Computed values

Crystal & Symmetry & Case & Functional & Remark & Result \\
\hline
Mg$_2$Hg$_4$Se$_3$Te$_3$ & P1 & - & r2SCAN meta-GGA & - & cell length a 4.498 Å; unit-cell edge length b 8.954 Å; lattice constant c 9.890 Å \\
MgGaAlO$_4$ & C2/m & neutral Al-on-Ga antisite, 42-site supercell & PBEsol+D3(BJ) & - & calculated largest energy gap near the Fermi level 3.878 eV; calculated energy separation between the highest filled and lowest empty states 3.878 eV \\
Ti2Pt & I4/mmm & - & DFT (PBEsol) & - & ΔH$_f$ -0.7 eV atom⁻¹ \\
disodium peroxide (NaO) & Cmce & (110) slab, film 4.3 angstroms in thickness & TASK & doubtful: the cell, or its vacuum, may be too small for this result & calculated bandgap 2.7 eV \\
Fr$_2$AsOF$_5$(100) surface & I4mm & film 12.7 angstroms in thickness & SCAN & - & electron affinity (EA) 2.1 eV \\
K2InBiCl6 & R3 & Sr substituting for K (site 2 of 2), 1 in 8 & r2SCAN+D3(BJ) & - & total spin moment m$_s$ of the cell 1 Bohr magnetons; max. atomic spin moment m$_s$ 0.424 Bohr magnetons \\
TaAu$_2$Cu(110) surface & P4mm & film 4.1 angstroms in thickness & DFT (PBEsol) & - & density of states within about 0.2 eV of the Fermi energy 0.809 states/eV per atom \\
Rh$_3$Bi$_2$Se$_2$ & C2/m & - & r2SCAN+SOC & doubtful: it includes the strain energy of another functional's geometry & ΔH$_f$ -0.3 eV atom⁻¹ \\
Li$_2$CdSiTe$_2$Se$_2$ & C2 & - & HSE06 hybrid DFT & - & density 4.369 g/cm3; average nearest-neighbor distance 2.456 Å; cell length a 13.32 Å; unit-cell edge length b 5.994 Å; lattice constant c 5.956 Å; conventional unit cell angle β 114.9 deg \\
Rb$_2$NaLiTe$_2$ & P$\bar{4}$m2 & - & DFT (PBEsol) & doubtful & direction-averaged hole mass m$_h$ (harmonic mean) 0.860 m0 \\
Ti$_2$NiAl$_3$(10$\bar{1}$0) surface & P6$_3$/mmc & film 4.4 angstroms in thickness & DFT (PBEsol) & - & density of states within about 0.2 eV of the Fermi energy 0.998 states/eV per atom; spin polarisation in the vicinity of the Fermi level 3.07 %; max. atomic spin moment m$_s$ 0.559 Bohr magnetons \\
CuAsO$_4$(110) surface & I4$_1$md & film 4.5 angstroms in thickness & optB88-vdW & - & surface energy γ 0.6 J/m² \\
Mg$_2$Ni$_3$B & R$\bar{3}$m & neutral Ni-on-Mg antisite, 24-atom cell, μ$_i$ = μ$_i$(pure element) & HSE06 hybrid DFT & doubtful: it includes the strain energy of another functional's geometry & formation energy 1.1 eV \\
Y$_3$Sc$_2$AlN$_6$ & Cm & - & DFT-LDA & doubtful: it includes the strain energy of another functional's geometry & ΔH$_f$ -1.9 eV atom⁻¹ \\
Na$_2$SnBr$_4$ & Cmmm & - & DFT-LDA & - & calculated largest energy gap near the Fermi level 2.570 eV; calculated energy separation between the highest filled and lowest empty states 2.570 eV \\
Sr2Au4AlSn3 & P-4m2 & La substituting for Sr, 1 in 6 & r2SCAN meta-GGA & doubtful: it includes the strain energy of another functional's geometry & energy of substitution -0.6 eV \\